First-principles data

Crystal & System & Theory & Remark & ²⁹Si isotropic hf coupling (A_xx + A_yy + A_zz)/3 [MHz] & ²⁹Si dipolar hyperfine coupling T (A∥ = a_iso + 2T) [MHz] \\
\hline
4H-silicon carbide & gallium incorporated on the silicon sublattice complexed with a carbon antisite on the silicon site (Ga_{Si}–C_{Si}), 4H polytype, charge 0, spin 1/2, on the hexagonal site of Si and the quasi-cubic site of Si, about Cs symmetry, nucleus: Si with 4 C at 1.87 to 1.93 Å, 1.93 Å from the atom with the most spin, mean of 2 alike & DFT-HSE06 & the isotropic part lacks core polarization & 26.2 & -1.21 \\